Relaxed structures from a DFT study of Se on As's site at the Ga core of the 90° Shockley partial in GaAs (F-43m)

They can include metastable forms and reference structures, such as a clean host or a free molecule. Learned potentials proposed many of the starting structures, and made any amorphous part.

The defect in the dipole's cell (As287Ga288Se, charge -1), relaxed in r2SCAN:
576
Lattice="19.6274 -19.6999 0.0151 21.968 19.6999 -0.0305 0 0 16.0337" pbc="T T T"
As 20.426 -16.827 0.029
Ga 22.706 -15.99 0.034
As 15.673 -13.542 0.028
As 22.615 -13.539 0.015
Ga 17.989 -12.716 0.026
As 10.982 -10.263 0.032
As 17.964 -10.253 0.016
Ga 13.313 -9.423 0.008
Ga 20.282 -9.436 0.01
As 20.318 -6.977 0.006
Ga 22.636 -6.154 -0.002
Ga 29.465 -6.248 0.002
Ga 8.599 -6.139 0.029
Ga 15.703 -6.141 0.004
As 15.832 -3.684 -0.003
As 36.186 -3.734 0.028
Ga 3.811 -2.875 0.037
Ga 18.193 -2.866 -0.002
As 18.532 -0.422 -0.003
As 38.163 -0.43 0.01
Ga 1.114 0.417 0.036
As 35.429 2.808 0.025
As 21.145 2.871 -0.01
As 14.36 3.002 -0.01
Ga 23.482 3.7 -0.014
Ga 37.73 3.692 0.015
Ga 16.645 3.757 -0.004
As 30.605 6.094 0.024
As 16.712 6.191 -0.001
As 23.587 6.158 -0.007
Ga 32.945 6.939 0.017
Ga 19.006 7 -0.008
Ga 25.921 6.965 -0.003
As 19.022 9.447 -0.001
As 25.951 9.43 0
Ga 14.429 10.226 0.014
Ga 28.277 10.247 0.012
Ga 21.322 10.268 -0.006
As 14.393 12.66 0.049
As 21.28 12.721 -0.005
As 28.249 12.717 0.004
Ga 16.663 13.523 0.004
Ga 23.583 13.54 -0.004
As 23.477 15.996 -0.009
Ga 18.82 16.817 0.001
As 8.518 -3.669 0.053
Ga 31.742 -3.002 0.103
As 3.471 -0.42 0.1
Ga 35.799 0.33 0.084
Ga 7.974 0.432 0.138
Ga 30.601 3.601 0.062
Ga 13.89 0.62 0.264
As 32.216 -0.688 0.424
Ga 11.65 0.618 1.313
As 12.245 -3.572 1.865
As 28.748 -0.484 1.937
Ga 24.329 0.417 1.927
As 10.971 2.935 1.899
Ga 8.707 7.017 1.945
As 16.975 -16.826 2.038
Ga 19.269 -15.991 2.037
As 19.166 -13.536 2.025
As 26.05 -13.507 1.989
Ga 14.465 -12.755 2.034
Ga 21.467 -12.715 2.02
As 14.465 -10.267 2.02
As 21.434 -10.261 2.011
As 28.309 -10.255 1.981
Ga 30.621 -9.494 1.993
Ga 9.819 -9.401 2.037
Ga 16.797 -9.435 2.022
Ga 23.735 -9.437 2.006
As 30.61 -7.073 1.99
As 16.838 -6.965 2.023
As 23.76 -6.987 2.002
As 9.831 -6.903 2.029
Ga 19.174 -6.152 2.012
Ga 26.065 -6.179 1.992
Ga 12.18 -6.057 1.951
As 5.024 -3.679 2.045
As 19.303 -3.692 2.015
As 26.151 -3.727 1.989
Ga 21.641 -2.858 1.996
Ga 28.456 -2.937 1.982
Ga 14.69 -2.806 1.98
Ga 35.09 -2.831 2.041
As 21.966 -0.411 1.982
Ga 17.499 0.416 2.025
Ga 39.293 0.415 2
As 4.235 2.878 2.015
As 17.718 2.873 1.999
As 24.642 2.866 1.979
Ga 34.178 3.532 2.043
Ga 20.024 3.703 1.997
Ga 27.023 3.653 1.984
Ga 6.488 3.754 1.975
Ga 13.217 3.828 1.968
As 27.094 6.128 1.994
As 34.105 6.051 2.015
As 13.273 6.244 1.996
As 20.129 6.158 1.996
Ga 29.446 6.928 2.035
Ga 15.578 6.998 2.002
Ga 22.441 6.986 1.997
As 15.581 9.431 2.013
As 22.473 9.444 2
As 29.465 9.422 2.016
Ga 17.869 10.261 2.001
Ga 24.789 10.265 2.002
As 17.825 12.706 2.002
As 24.761 12.727 2.003
Ga 20.112 13.533 2
Ga 27.077 13.557 2.012
As 20.004 15.98 1.993
Ga 22.282 16.814 1.995
As 21.989 19.272 1.998
Ga 32.885 -6.228 2.082
As 32.854 -3.805 2.128
Ga 7.337 -2.803 2.091
As 15.207 -0.396 2.057
As 34.64 -0.445 2.071
Ga 4.649 0.438 2.091
As 31.727 2.729 2.092
As 7.026 -0.348 2.225
Ga 31.059 0.322 2.268
As 11.755 -0.361 3.637
Ga 11.191 -2.749 3.921
Ga 27.642 0.386 3.9
Ga 35.958 0.379 3.903
Ga 9.86 3.81 3.93
As 9.852 6.238 3.94
As 20.435 -16.825 4.039
Ga 22.72 -15.992 4.039
As 15.688 -13.536 4.032
As 22.618 -13.542 4.022
Ga 18 -12.713 4.028
Ga 24.909 -12.721 4.009
As 10.981 -10.268 4.036
As 17.972 -10.254 4.021
As 24.867 -10.276 4.005
Ga 27.163 -9.472 3.99
Ga 13.303 -9.393 4.014
Ga 20.288 -9.436 4.015
As 20.324 -6.981 4.012
As 27.16 -7.042 3.994
As 13.322 -6.901 3.992
Ga 29.47 -6.318 3.99
Ga 22.637 -6.153 4.004
Ga 15.678 -6.109 4.024
Ga 8.671 -6.009 4.038
As 29.472 -3.909 3.97
As 22.753 -3.7 3.999
As 36.238 -3.738 4.012
As 15.775 -3.642 4.032
As 8.702 -3.498 4.046
Ga 3.78 -2.881 4.037
Ga 25.069 -2.88 3.99
Ga 18.158 -2.847 4.015
As 3.454 -0.424 4.036
As 25.336 -0.428 3.973
As 38.285 -0.428 4.042
Ga 1.135 0.421 4.021
Ga 14.056 0.402 4.046
Ga 20.862 0.422 4.014
As 28.157 2.813 4.009
As 35.458 2.829 4.039
As 14.288 2.874 3.954
As 21.155 2.873 3.996
As 7.577 2.999 3.998
Ga 16.584 3.691 3.996
Ga 23.492 3.699 3.986
Ga 37.753 3.703 4.01
As 16.683 6.145 4.003
As 23.599 6.162 3.995
Ga 32.945 6.932 4.014
Ga 12.143 7.028 3.998
Ga 18.984 6.971 3.999
Ga 25.932 6.98 3.994
As 19.01 9.423 4.001
As 12.135 9.452 3.999
As 25.971 9.452 4.001
Ga 14.44 10.226 4.02
Ga 21.309 10.254 4.004
Ga 28.303 10.291 4.011
As 14.421 12.654 4.042
As 21.27 12.707 4.004
As 28.307 12.779 4.008
Ga 16.689 13.522 4.012
Ga 23.57 13.529 4.006
As 23.456 15.984 4.003
Ga 18.871 16.818 4.01
Ga 31.699 -3.034 4.149
As 18.513 -0.404 4.071
Ga 30.596 3.568 4.089
As 30.605 6.071 4.059
Ga 8.079 0.615 4.312
As 31.224 -0.633 4.632
Ga 10.32 0.605 5.336
As 28.906 -0.608 5.734
As 34.892 -0.452 5.932
As 10.947 2.928 5.908
Ga 19.273 -15.991 6.047
As 19.167 -13.535 6.035
As 26.048 -13.5 6.027
Ga 14.508 -12.705 6.031
Ga 21.469 -12.715 6.028
As 21.434 -10.261 6.021
As 28.314 -10.253 5.994
As 14.483 -10.234 6.016
Ga 30.616 -9.468 6.017
Ga 9.817 -9.4 6.036
Ga 16.813 -9.423 6.022
Ga 23.735 -9.437 6.007
As 16.85 -6.963 6.014
As 23.759 -6.989 6.007
As 30.612 -7.041 6.017
As 9.827 -6.905 6.037
Ga 19.183 -6.15 6.014
Ga 26.066 -6.193 5.999
Ga 12.173 -6.054 6.014
As 5.001 -3.704 6.029
As 19.308 -3.696 6.007
As 26.142 -3.748 5.995
As 12.227 -3.565 6.012
Ga 28.447 -3.002 5.952
Ga 21.644 -2.864 6.003
Ga 35.105 -2.914 6.01
Ga 7.303 -2.814 6.027
As 21.967 -0.417 6.01
Ga 24.284 0.435 5.985
Ga 39.369 0.43 6.026
As 4.233 2.879 6.027
As 17.696 2.869 6.006
As 24.623 2.88 5.998
Ga 13.238 3.722 5.968
Ga 20.016 3.692 5.998
Ga 26.988 3.69 5.983
Ga 34.262 3.682 6.036
Ga 6.495 3.761 6.025
As 34.157 6.15 6.023
As 13.262 6.169 5.985
As 20.124 6.152 6.003
As 27.081 6.154 6.005
Ga 8.713 7.011 5.96
Ga 15.559 6.973 6.006
Ga 22.438 6.975 5.999
Ga 29.431 6.955 6.032
As 15.575 9.414 6.019
As 22.469 9.433 6.006
As 29.459 9.439 6.02
Ga 17.87 10.237 6.006
Ga 24.785 10.251 6.006
As 17.838 12.681 6.005
As 24.751 12.711 6.007
Ga 20.121 13.527 6.015
Ga 27.064 13.54 6.005
As 20.021 15.978 6.015
Ga 22.299 16.82 6.018
As 22.065 19.285 6.035
As 16.976 -16.823 6.052
Ga 32.91 -6.262 6.062
As 32.883 -3.834 6.109
Ga 14.639 -2.778 6.058
As 6.754 -0.403 6.109
Ga 4.476 0.418 6.074
Ga 17.322 0.425 6.068
As 31.932 2.804 6.112
As 14.927 -0.328 6.197
Ga 32.628 0.414 6.338
As 10.203 -0.387 7.643
Ga 27.879 0.405 7.84
Ga 10.817 -2.775 7.92
As 25.481 -0.42 7.92
Ga 35.941 0.374 7.937
Ga 9.876 3.78 7.925
Ga 22.72 -15.987 8.039
As 15.68 -13.533 8.042
As 22.626 -13.532 8.032
Ga 17.997 -12.71 8.039
Ga 24.907 -12.672 8.017
As 10.98 -10.253 8.046
As 17.967 -10.249 8.032
As 24.881 -10.231 8.014
Ga 13.312 -9.418 8.023
Ga 20.286 -9.432 8.025
Ga 27.186 -9.43 7.998
As 20.321 -6.974 8.022
As 27.206 -6.986 8.004
As 13.352 -6.942 7.998
Ga 22.639 -6.151 8.012
Ga 29.513 -6.192 8.014
Ga 8.594 -6.121 8.041
Ga 15.7 -6.139 8.021
As 36.232 -3.783 8.009
As 8.507 -3.662 8.041
As 15.827 -3.682 8.012
As 22.759 -3.693 8.007
As 29.569 -3.74 7.997
Ga 3.812 -2.872 8.048
Ga 18.186 -2.865 8.015
Ga 25.081 -2.862 7.989
As 18.525 -0.42 8.015
As 38.255 -0.433 8.016
Ga 20.847 0.425 7.997
As 28.191 2.847 7.961
As 35.452 2.82 8.039
As 7.633 2.882 8.003
As 21.142 2.874 8.007
As 14.363 3.004 8.005
Ga 23.478 3.705 8.001
Ga 37.758 3.705 8.029
Ga 16.646 3.759 8.011
As 30.606 6.095 8.032
As 9.845 6.21 7.957
As 16.713 6.193 8.012
As 23.584 6.161 8.009
Ga 12.144 6.989 7.985
Ga 19.007 7 8.01
Ga 25.918 6.967 8.012
Ga 32.941 6.953 8.022
As 12.137 9.417 7.991
As 19.022 9.446 8.016
As 25.949 9.431 8.015
Ga 14.435 10.217 8.025
Ga 21.323 10.263 8.014
Ga 28.275 10.252 8.024
As 21.284 12.715 8.019
As 28.247 12.719 8.015
Ga 16.692 13.48 8.007
Ga 23.585 13.536 8.016
As 23.481 15.991 8.02
Ga 18.856 16.802 8.016
As 20.439 -16.823 8.054
As 3.485 -0.418 8.129
Ga 1.157 0.423 8.094
Ga 7.919 0.405 8.082
Ga 30.606 3.601 8.062
As 14.408 12.651 8.057
Ga 31.887 -3.011 8.171
Ga 13.894 0.624 8.286
As 32.451 -0.622 8.644
Ga 11.649 0.62 9.316
As 34.7 -0.606 9.803
As 12.243 -3.567 9.873
As 28.759 -0.47 9.907
Ga 24.322 0.422 9.938
As 10.974 2.938 9.91
As 19.168 -13.532 10.042
As 26.049 -13.5 10.005
Ga 14.467 -12.751 10.045
Ga 21.47 -12.711 10.031
As 14.464 -10.264 10.035
As 21.437 -10.257 10.026
As 28.308 -10.255 9.998
Ga 30.619 -9.503 10.006
Ga 16.797 -9.435 10.037
Ga 23.74 -9.431 10.021
As 30.606 -7.08 10.007
As 16.836 -6.965 10.038
As 23.767 -6.981 10.015
As 9.83 -6.897 10.04
Ga 19.173 -6.152 10.027
Ga 26.074 -6.17 10.004
Ga 12.18 -6.052 9.969
As 19.3 -3.691 10.029
As 26.163 -3.716 9.994
Ga 35.106 -3.022 10.028
Ga 21.638 -2.858 10.008
Ga 28.471 -2.927 9.994
Ga 14.688 -2.807 9.997
As 21.963 -0.41 9.995
Ga 17.499 0.418 10.047
Ga 39.277 0.425 10.042
As 4.241 2.881 10.028
As 17.718 2.875 10.016
As 24.64 2.869 9.993
Ga 34.153 3.559 10.031
Ga 20.024 3.704 10.016
Ga 27.021 3.654 9.998
Ga 6.491 3.764 9.973
Ga 13.219 3.828 9.982
As 27.093 6.13 10.009
As 34.1 6.067 10.02
As 13.275 6.243 10.01
As 20.129 6.16 10.016
Ga 29.442 6.936 10.042
Ga 8.707 7.017 9.956
Ga 15.58 6.994 10.018
Ga 22.441 6.985 10.017
As 15.583 9.426 10.028
As 22.473 9.443 10.021
As 29.464 9.427 10.027
Ga 17.872 10.254 10.023
Ga 24.79 10.263 10.021
As 17.828 12.699 10.029
As 24.763 12.725 10.023
Ga 20.115 13.527 10.023
Ga 27.079 13.555 10.025
As 20.004 15.979 10.026
Ga 22.283 16.815 10.019
As 21.976 19.273 10.037
As 16.983 -16.82 10.058
Ga 19.281 -15.986 10.053
Ga 9.817 -9.395 10.053
Ga 32.895 -6.302 10.104
As 5.028 -3.681 10.056
Ga 7.341 -2.804 10.081
As 15.208 -0.397 10.078
Ga 4.663 0.442 10.1
As 31.705 2.76 10.116
As 32.858 -3.881 10.197
As 7.035 -0.349 10.232
Ga 31.029 0.366 10.348
As 11.753 -0.353 11.654
Ga 11.215 -2.743 11.938
Ga 27.66 0.378 11.909
Ga 9.863 3.806 11.937
Ga 22.718 -15.985 12.04
As 15.67 -13.548 12.047
As 22.615 -13.538 12.038
Ga 17.99 -12.722 12.043
Ga 24.906 -12.72 12.024
As 10.982 -10.266 12.05
As 17.966 -10.261 12.036
As 24.863 -10.277 12.023
Ga 27.159 -9.476 12.007
Ga 13.303 -9.393 12.031
Ga 20.283 -9.442 12.03
As 20.321 -6.984 12.025
As 27.154 -7.046 12.009
As 13.324 -6.901 12.006
Ga 29.464 -6.33 12.009
Ga 22.635 -6.155 12.016
Ga 15.68 -6.11 12.041
As 29.453 -3.92 11.984
As 22.751 -3.7 12.007
As 15.778 -3.643 12.048
As 8.716 -3.495 12.039
Ga 3.785 -2.885 12.041
Ga 25.067 -2.877 11.994
Ga 18.161 -2.847 12.032
As 3.457 -0.426 12.047
As 25.345 -0.426 11.975
As 38.074 -0.431 11.979
Ga 20.869 0.422 12.033
Ga 35.675 0.395 11.994
As 28.153 2.813 12.024
As 35.409 2.848 12.029
As 14.289 2.877 11.97
As 21.157 2.873 12.014
As 7.572 2.998 12.003
Ga 16.587 3.693 12.015
Ga 23.495 3.697 12.005
Ga 37.742 3.689 12.019
As 16.684 6.146 12.022
As 9.848 6.233 11.953
As 23.601 6.16 12.013
Ga 32.941 6.935 12.033
Ga 12.141 7.019 12.012
Ga 18.984 6.973 12.021
Ga 25.935 6.976 12.013
As 12.13 9.442 12.014
As 19.009 9.427 12.027
As 25.974 9.449 12.019
Ga 14.441 10.2 12.041
Ga 21.31 10.254 12.024
Ga 28.305 10.286 12.028
As 21.27 12.71 12.029
As 28.31 12.776 12.022
Ga 16.678 13.505 12.04
Ga 23.572 13.53 12.023
As 23.458 15.986 12.026
Ga 18.835 16.817 12.022
As 20.436 -16.824 12.058
Ga 8.676 -6.021 12.053
As 36.211 -3.748 12.073
As 18.518 -0.404 12.089
Ga 1.117 0.42 12.054
Ga 14.058 0.407 12.064
Ga 30.574 3.607 12.114
As 30.595 6.096 12.071
As 14.418 12.622 12.074
Ga 31.674 -3.048 12.188
Ga 8.143 0.622 12.251
As 31.146 -0.645 12.61
Ga 10.342 0.602 13.375
As 28.872 -0.641 13.761
As 10.943 2.931 13.923
As 26.045 -13.505 14.043
Ga 21.457 -12.724 14.044
As 21.424 -10.269 14.037
As 28.306 -10.265 14.011
As 14.482 -10.239 14.032
Ga 30.609 -9.483 14.033
Ga 16.811 -9.427 14.039
Ga 23.726 -9.447 14.025
As 30.594 -7.062 14.037
As 16.851 -6.966 14.03
As 23.746 -6.999 14.023
Ga 19.184 -6.153 14.03
Ga 26.051 -6.206 14.015
Ga 12.179 -6.061 14.032
As 26.109 -3.761 14.005
As 4.999 -3.698 14.045
As 19.313 -3.697 14.022
As 12.237 -3.569 14.027
Ga 28.412 -3.039 13.973
Ga 7.336 -2.943 14.039
Ga 21.651 -2.865 14.018
As 21.982 -0.419 14.026
As 34.717 -0.448 14.039
Ga 24.306 0.427 14.004
Ga 39.211 0.411 14.015
As 4.232 2.908 14.044
As 17.698 2.87 14.024
As 24.626 2.874 14.016
Ga 13.241 3.72 13.985
Ga 20.019 3.691 14.016
Ga 26.99 3.682 14.008
Ga 6.504 3.761 14.033
As 27.084 6.148 14.024
As 34.151 6.143 14.038
As 13.259 6.166 14.003
As 20.126 6.152 14.022
Ga 8.711 7.003 13.975
Ga 15.558 6.969 14.028
Ga 22.442 6.975 14.018
As 15.573 9.409 14.046
As 22.473 9.435 14.024
As 29.46 9.44 14.04
Ga 17.863 10.246 14.03
Ga 24.791 10.252 14.023
As 17.823 12.694 14.042
As 24.757 12.716 14.024
Ga 20.106 13.538 14.03
Ga 27.075 13.532 14.021
As 19.996 15.993 14.032
Ga 22.277 16.826 14.027
As 21.961 19.284 14.018
As 16.95 -16.828 14.062
Ga 19.257 -16 14.058
As 19.153 -13.543 14.052
Ga 14.501 -12.711 14.052
Ga 9.821 -9.408 14.056
As 9.832 -6.909 14.055
Ga 32.889 -6.281 14.082
As 32.835 -3.865 14.138
Ga 35.035 -2.899 14.063
Ga 14.65 -2.778 14.076
Se 6.742 -0.417 14.14
Ga 17.328 0.425 14.086
Ga 4.393 0.462 14.088
As 31.889 2.837 14.117
Ga 34.227 3.672 14.071
Ga 29.43 6.957 14.059
As 14.931 -0.328 14.212
Ga 32.39 0.427 14.369
As 10.208 -0.403 15.654
Ga 10.835 -2.797 15.941
As 25.495 -0.428 15.947
Ga 27.901 0.39 15.886
Ga 9.882 3.778 15.947
Ga 24.897 -12.689 16.037
As 24.864 -10.252 16.031
Ga 27.166 -9.458 16.015
As 27.167 -7.025 16.022
As 13.355 -6.947 16.015
As 29.48 -3.824 16.011
As 22.757 -3.696 16.027
Ga 25.08 -2.868 16.014
Ga 20.856 0.421 16.012
As 28.192 2.839 15.986
As 7.63 2.883 16.018
As 9.842 6.208 15.976
Ga 12.143 6.989 16.004
As 12.134 9.416 16.01
